| Compound | Space group | Case | Functional | Net spin moment of the cell [μB] | Largest spin moment on one atom [μB] |
|---|---|---|---|---|---|
| CrOF3 | P4_1 | Mn(Cr), 1 in 8 | DFT-r2SCAN | 9 | 2.044 |